DFT results

HSE06 hybrid DFT run on silicon dangling-bond defect with one germanium, one oxygen and one silicon neighbor close to the interface of SiO2 on Si0.5Ge0.5(001) strained to the silicon lattice constant, at a depth of 0.7 Å in the Si0.5Ge0.5 from interface 2 (remark: one site in one model; this method failed its lab check on Si and SiC) finished: transition level above valence band of Si0.5Ge0.5 (+1/0) = 0.11 eV, transition level below conduction band of Si0.5Ge0.5 (+1/0) = 0.63 eV, transition level above valence band of amorphous SiO2 (+1/0) = 4.79 eV, transition level below conduction band of amorphous SiO2 (+1/0) = 2.68 eV
HSE06 hybrid DFT run on V_Si near the fully strained Si0.5Ge0.5/Si(001) heterointerface, Si side of interface 1, 0.7 Å in, 1×Ge + 3×Si bonding (remark: one site in one model; one charge is only metastable; a nearby site is lower; a lower state of another sort isn't counted; this method missed its lab check) finished: transition level above valence band of Si0.5Ge0.5 (+1/0) = -0.31 eV, transition level below conduction band of Si0.5Ge0.5 (+1/0) = 1.04 eV, transition level above valence band of Si (+1/0) = 0.21 eV, transition level below conduction band of Si (+1/0) = 0.92 eV